Computed values

Compound & Space group & System & Functional & Result \\
\hline
pseudobrookite MgTi₂O₅ & - & (001) surface plane, 4.9 Å thick film & LDA & surface energy per unit area 1.63 J/m² \\
Sc₄AlRu₃ & Im3̄m & - & PBEsol & formation energy -0.50 eV/atom \\